DFT results

| compound | space group | system | functional | result |
|---|---|---|---|---|
| ZnGeO3 | Pnma | Mo substituting for Ge, 1 in 8 | HSE06 hybrid DFT | computed maximum gap around the Fermi energy 2.062 eV; computed gap between the highest occupied and lowest unoccupied levels 2.062 eV; total spin moment per cell 2 μ_B; maximum atom-resolved spin moment 1.219 μ_B |
| GaRuZrSc | P4mm, No. 99 | - | r2SCAN meta-GGA | atomic volume 18 Å3/atom |